| Compound | Symmetry | Method | Result |
|---|---|---|---|
| RuNb2B2 | P4/mnc | r²SCAN | mean Bader atomic volume of niobium 11.9 Å^3; mean Bader atomic volume of ruthenium 15.8 Å^3; mean Bader atomic volume of boron 9.8 Å^3 |
| Cr6GaSi | Pm-3 | r²SCAN | ⟨q_Bader⟩(Cr) 0.28 e; ⟨q_Bader⟩(Ga) -0.70 e; ⟨q_Bader⟩(Si) -1.00 e |
| Sr3Pd4Sn2As2 | P-3m1 | r²SCAN | interband imaginary permittivity ε″ at 0.5 eV 19; interband imaginary permittivity ε″ at 0.75 eV 47; interband imaginary permittivity ε″ at 1 eV 32; interband imaginary permittivity ε″ at 1.25 eV 15; interband imaginary permittivity ε″ at 1.5 eV 10; interband imaginary permittivity ε″ at 2 eV 7.8 |
| InCr2VO6 | R3 | r²SCAN+U | V_zz(In) 7.66 ×10²¹ V/m²; η_Q(In) 0.00; In quadrupolar coupling constant C_Q (absolute value) 143 MHz; highest In NQR frequency 23.8 MHz; V_zz(V) 8.75 ×10²¹ V/m²; η_Q(V) 0.00 |
| Sn2ScY2 | P4/mbm | r²SCAN | V_zz(Y) 1.64 ×10²¹ V/m²; η_Q(Y) 0.44; V_zz(Sc) 2.37 ×10²¹ V/m²; η_Q(Sc) 0.00; Sc quadrupolar coupling constant C_Q (absolute value) 12.6 MHz; highest Sc NQR frequency 2.70 MHz |
| CrVO4-type InPO4 | Cmcm | r²SCAN | mean Bader atomic volume of indium 12.0 Å^3; mean Bader atomic volume of phosphorus 2.8 Å^3; mean Bader atomic volume of oxygen 14.7 Å^3 |
| Nb2Ba2TeO10 | Pbca | r²SCAN | Nb quadrupolar coupling constant C_Q (absolute value) 45.3 MHz; highest Nb NQR frequency 7.09 MHz; V_zz(Te) -14.1 ×10²¹ V/m²; η_Q(Te) 0.20 |
| CeNaON | R-3m | r²SCAN | m_h* (ab plane) 1.1 m0 |